NaOsF8 in P4/nmm by DFT-r2SCAN -> average spin moment per Os atom including induced moments 1 Bohr magnetons